Calculated properties

r2SCAN run on K3In3Bi2(111) surface in Cmcm finished: work function = 2.6 eV
r2SCAN+rVV10 run on SrNiSn2 in Cmcm, (131) surface, no spin finished: work function = 3.8 eV
r2SCAN run on Co5Ga6(001) surface in Immm finished: work function = 4.5 eV
r2SCAN run on Cu2Al(103) surface in I4/mmm finished: work function = 4.8 eV
r2SCAN run on Ta2Cr2C3(31-1) surface in C2/m finished: work function = 4.1 eV
r2SCAN run on Zr6AlO(3-2-12) surface in R-3 finished: work function = 3.5 eV
r2SCAN run on Sc7Ru2Te2(010) surface in Imm2 finished: work function = 3.9 eV
r2SCAN run on Mo2BeB(100) surface in Amm2 finished: work function = 3.6 eV